1. CH3C(O)NCH2(ads) → CH3C(O)NCH(ads) + H(ads) on the Ru(0001) surface: optB88-vdW//rev-vdW-DF2 (remark: the same calculation in rev-vdW-DF2 missed its lab check) forward activation barrier from the adsorbed reactant 0.59 eV, ETS relative to the gas-phase reactant -2.28 eV
2. the reaction Al(CH3)2I* → Al(CH3)I* + CH3* on Mo(111): rev-vdW-DF2 (remark: this method missed its lab check) forward activation barrier from the adsorbed reactant 0.49 eV, ETS relative to the gas-phase reactant -3.04 eV